DFT results

bare Cu2O(111), surface Cu atom (bonded to 2 O; 0.7 Å below the adsorbate-free surface's top heavy atom) beside reacted SiHMe3 (split into C3H9Si (on O) and OH (with O from the slab, with no bond to the surface)), coverage 0.81 per nm² by r2SCAN+rVV10 (remark: another termination may be more stable; the surface is metastable, as it has a lower form; includes a rearrangement of the slab; other products may be lower) => shortest bond length Cu-O 1.84 Å, longest bond length Cu-O 1.90 Å